DFT results

[PBEsol] SrNiAl2 (space group R3m), (11-20) surface, 6.3 Å film: work function φ = 3.30 eV
[PBEsol] Pd2P (space group Fm-3m), (110) surface, 10.0 Å thick film: surface energy = 1.01 J m⁻²
[HSE06] rhombohedral BiAlO3 (space group R3c), Y substituting for Bi, 1 in 8: calculated largest Eg near the Fermi energy = 4.199 eV, calculated HOMO-LUMO gap = 4.199 eV
[r2SCAN+SOC] WMoGe4 (space group Cmmm), (010) surface, 8.2 Å film: density of states within about 0.2 eV of the Fermi energy = 0.567 states/eV per atom
[HSE06+D3(BJ)] Ta4MoSe10 (space group Cm), neutral vacant Ta site (site 1 of 4), vs. pure elements, 45 atoms/cell (remark: doubtful: it includes the strain energy of another functional's geometry): energy of formation = 5.34 eV
[LDA] LaAgPb (space group P63mc) (remark: doubtful: it includes the strain energy of another functional's geometry): E_f = -0.51 eV/atom
[HSE06] Ca2IrB (space group R3m), neutral vacant Ca site (site 2 of 2), vs. pure elements, 28 atoms/cell (remark: doubtful: it includes the strain energy of another functional's geometry): energy of formation = 1.62 eV
[DSH] Cs2AuCuSe2 (space group C2/m), neutral Au-on-Cs antisite, 36-atom cell: calculated largest Eg near the Fermi energy = 3.714 eV, calculated HOMO-LUMO gap = 3.714 eV
[HSE06] Sc3NiZn2 (space group Cmmm), (100) surface, 11.6 Å thick film: density of states within about 0.2 eV of the Fermi energy = 0.568 states/eV per atom
[HSE06] RhAl6Ge2 (space group P-62m), (10-10) surface, 11.6 Å film: density of states within about 0.2 eV of the Fermi energy = 0.248 states/eV per atom
[vdW-DF3-opt1] CsIBr2 (space group R-3m): conduction-band effective mass = 0.67 m0
[PBEsol] AgIn2SbTe2 (space group I-4m2): single-crystal elastic constant C44 = 21.49 GPa, VRH Poisson's ratio = 0.337, polycrystalline longitudinal sound velocity = 3.324 km/s, aggregate shear-wave velocity VS = 1.647 km/s, θD^el = 170.6 K
[r2SCAN] NiPt (space group P3m1), (11-20) surface, 5.3 Å thick film: net spin moment = 0.67 μB per atom
[HSE06] MgLa2Au3Ga4 (space group P-4m2), neutral vacant Ga site (site 2 of 3), vs. pure elements, 30 atoms/cell (remark: doubtful: it includes the strain energy of another functional's geometry): energy of formation = 1.60 eV
[MACE-MPA-0 (machine-learned potential)] MgAsP (space group Pna21): V/N = 25.2 Å^3/atom
[DD-RSH-CAM] calcium titanate-type magnesium aluminum oxide: calculated largest Eg near the Fermi energy = 9.391 eV, calculated HOMO-LUMO gap = 9.391 eV